- NaReF6 (No. 225), tungsten substituting for rhenium, on 1 of 4 sublattice sites: DFT-r2SCAN lattice parameter a 8.307 Å, relative change in volume per atom 0.121 %
- LiCN4H2O, boron substituting for carbon in a sheet, on 1 of 4 sublattice sites: DFT-r2SCAN electron affinity 4.29 eV
- WMo2STe5 (No. 8): r2SCAN+rVV10 E_form -0.34 eV per atom
- CdIn2GeAs4 (No. 121): MACE-MPA-0+D3(BJ) (machine-learned potential) mean atomic volume 27.1 Å3/atom